We ran PBE+D3(BJ) on Re2Mo2S7Se (space group P3m1, no. 156) and found that its enthalpy of formation is -0.67 eV/atom.

When Ge4SSeTe2 (space group Pm, no. 6) is calculated with DFT-LDA (remark: doubtful: it includes the strain energy of another functional's geometry), the enthalpy of formation is -0.16 eV/atom.

We ran r²SCAN on Cd2P2O7 (space group C2/m, no. 12) and found that its enthalpy of formation is -2.12 eV/atom.

We ran PET-OMAD-S (machine-learned potential) on CdGePSb (space group R3m, no. 160) and found that its enthalpy of formation is 0.19 eV/atom.

When PbZnAsI (space group Pmm2, no. 25) is calculated with PBE+D3(BJ), the enthalpy of formation is -0.16 eV/atom.

When Li2IrIn (space group F-43m, no. 216) is calculated with optB86b-vdW, the enthalpy of formation is -0.26 eV/atom.

We ran r²SCAN on Hf2ZrSnO8 (space group R3m, no. 160) and found that its enthalpy of formation is -3.18 eV/atom.

We ran SevenNet-0 (machine-learned potential) on C15 ZrFe2 (space group Fd-3m, no. 227) and found that its enthalpy of formation is -0.34 eV/atom. When ZrFe2 (Fd-3m) is measured, the formation enthalpy is -75 kJ/mol.

We ran GGA-PBE on Ruddlesden–Popper Ba3Zr2O7 and found that its enthalpy of formation is -3.17 eV/atom.

When CdZn5Se6 (space group P3m1) is calculated with DFT-LDA (remark: doubtful: it includes the strain energy of another functional's geometry), the enthalpy of formation is -0.61 eV/atom.

When CuFeP (space group P-62m, no. 189) is calculated with PET-OMat-S (machine-learned potential), the enthalpy of formation is -0.06 eV/atom.

When BeCdZnS3 (space group P3m1, no. 156) is calculated with DFT-LDA (remark: doubtful: it includes the strain energy of another functional's geometry), the enthalpy of formation is -0.81 eV/atom.